Compound & Symmetry & Method & Remark & Result \\
\hline
CsSc$_3$Te$_5$ & C2/m & G0W0 with spin-orbit coupling & - & computed band-gap energy 1.1 eV \\
BaFeO$_5$YZn & P4mm & HSE06 & - & volume 13 A^3/atom \\
Ag$_8$Cl$_{48}$CuRb$_{15}$Tb$_8$ & R3m & r2SCAN & 4f moments left out & net spin moment 0.0 Bohr magnetons per atom \\
Ba$_3$CuGe$_2$Li$_3$S$_{12}$SiZn & P1 & r2SCAN & - & ρ 3.46 g/cc; ΔE vs. competing phases 43 meV per atom; crystal binding energy relative to isolated atoms 4.11 eV atom⁻¹ \\